According to DFT (LDA), wurtzite AlN co-doped with In (16.7% of cation sites) and Y (16.7% of cation sites) (cell and ions relaxed to zero stress, single Al32In8Y8N48 SQS cell) (remark: not checked against measurements) has a lattice constant a of 3.266 Å and a lattice constant c of 5.167 Å.
At the rev-vdW-DF2//r²SCAN+rVV10 level, the reaction O-H* + MoOCl4 → O-MoOCl3* + HCl at a full inhibitor layer of ethanol (bound by EtOH + OH* → C2H5O* + H2O; 3.4 per nm²), less one molecule per cell, on amorphous SiO2 film surface with an areal OH density of 4.1/nm² (in-plane cell area 1.45 nm²) (remark: not checked against measurements; an unconfirmed saddle; one patch of a glass that a learned potential made; the slab has a lower form) shows a transition-state energy (relative to the separated reactants) of -0.07 eV, an activation barrier (from the adsorbed state) of 0.79 eV and a shift of the transition-state energy by the inhibitor (inhibited less uninhibited surface, each at its best site) of 0.21 eV.